Calculated properties

Formula	Symmetry	Case	measured	Functional	Remark	Result
Ti4Cr	I4/m	+3% biaxial strain in the (001) plane, other dimensions held	-	hybrid DFT (HSE06)	-	DOS near EF (about ±0.2 eV) 0.667 states/eV per atom; total energy per atom referenced to zero strain 24.89 meV per atom; average in-plane stress (tensile positive) 7.891 GPa
FePtAl₂	No. 123	-	-	DFT-PBEsol	-	DOS near EF (about ±0.2 eV) 0.252 states/eV per atom; mean Fermi speed 5.107 10⁵ m/s; modulus of rigidity (Hill average) 93.74 GPa; Hill-averaged Young's modulus 243.4 GPa; C11 268.8 GPa; C12 177.4 GPa
LiHg₂TlSe₂S₂	No. 5	-	-	PET-MAD-S 1.6 (machine-learned potential)	-	average volume per atom 26.7 Å³ per atom
Li₂AgAsS₄	No. 121	(100)-plane biaxial strain: +4.5%	-	DFT (r2SCAN)	-	total energy per atom referenced to zero strain 10.36 meV per atom; average in-plane stress (tensile positive) 1.753 GPa
ZrSn₂Se₆	No. 148	-	-	DFT (LDA)	-	minimum optical phonon frequency ω_min at the Γ point (imaginary modes negative) 16.43 cm-1
SnGe₅P₆	No. 8	at p = 3 GPa	-	rVV10	without LO-TO splitting	highest-frequency Γ mode without LO–TO splitting 362 cm-1
NaAlSnS₄	No. 82	-	-	DFT-PBEsol	-	heat of formation -0.85 eV/atom
Cs₂SnCl₂I₂	No. 139	-	a = 5.59, b = 5.59, c = 18.898 Å (single crystal, 293 K, single-crystal X-ray diffraction)	hybrid DFT (HSE06)	-	lattice parameter a 5.638 angstrom; unit-cell edge length c 19.33 angstrom; D_calc 3.833 g/cc; avg. NN distance rNN 3.201 angstrom; minimum first-shell distance around Sn 2.819 angstrom; d_max from Sn to its first coordination shell 2.819 angstrom
HfNbMoN3	P312	-	-	DFT (r2SCAN)	-	DOS near EF (about ±0.4 eV) 0.223 states/eV per atom
SrCaPt2Ga2	P-3m1	on the lattice of SrYPt2Ga2	-	SOGGA	-	calculated band gap 0.00 eV
TaNi	P4/nmm	on the lattice of TaPd	-	DFT (r2SCAN)	-	basal-plane resistivity due to electron-phonon scattering at room temperature 21.47 μΩ-cm; e-ph resistivity at room temperature (I ∥ c) 48.86 μΩ-cm; dimensionless electron–phonon coupling λel-ph 0.446; mean free path of electrons at room temperature 5.046 nm
LaZnGa2	R-3m	-	-	PET-OMAD-S (machine-learned potential)	-	modulus of rigidity (Hill average) 34.76 GPa; Hill-averaged Young's modulus 89.00 GPa; C11 126.5 GPa; C12 45.25 GPa; C13 44.48 GPa; C33 92.50 GPa